Calculated properties

amorphous Ti72Ta15Zn13 oxide; r²SCAN with HSE06's shift (remark: a learned potential made the glass); calculated Tauc gap: 3.97 eV; refractive index at a wavelength of 633 nm: 2.382
amorphous As33Ga12Se55; r²SCAN+rVV10 (remark: a learned potential made the glass); density: 4.518 g cm⁻³; Young's modulus of elasticity: 20.1 GPa; average atomic coordination: 2.69; bond length (mean): 2.431 Å; formation energy per atom (E_form): -0.186 eV atom⁻¹